Si<sub>4</sub>GeSn<sub>3</sub> (space group No. 35), +4.5% equibiaxial strain in (001) | DFT-r2SCAN | computed band-gap energy 0.00 eV
NOClF<sub>4</sub> (space group No. 108), pressurized to 1.5 GPa | DSH | computed band-gap energy 6.54 eV
BaSrZn3O5 (space group Amm2) | DFT-PBEsol | computed band-gap energy 0.00 eV
SrAlGaB2O7 (space group R3), +3% biaxial strain in the (0001) plane, other dimensions held | DFT-HSE06 | computed band-gap energy 5.85 eV